When the initial uptake of HfCl4 after the inhibitor bis(dimethylamino)dimethylsilane (100 Pa; a full layer wherever it stays) on clean W(110) vs. amorphous SiO$_{2}$ with 4.1 OH/nm² (precursor at 10 Pa) is calculated with transition-state theory on rev-vdW-DF2//r2SCAN+rVV10 (no better than guessing on published processes) (remark: this method missed its lab check on sticking probabilities; first steps on ideal surfaces, not a film's selectivity; one patch of a glass that a learned potential made; the limits are for a further step that takes 1 s or no time; the slab has a lower form; this approach missed its lab check on selectivity; uptake on SiO2 is rough; uptake on W(110) is rough), the lower limit of log10 r$_{uptake}$(W(110)) − log10 r$_{uptake}$(SiO$_{2}$) at 150 °C is -6.5, the lower limit of log10 r$_{uptake}$(W(110)) − log10 r$_{uptake}$(SiO$_{2}$) at 250 °C is -7.7, the upper limit of log10(R_W(110)/R_SiO$_{2}$) for uptake at 150 °C is -3.2 and the upper limit of log10(R_W(110)/R_SiO$_{2}$) for uptake at 250 °C is -2.5.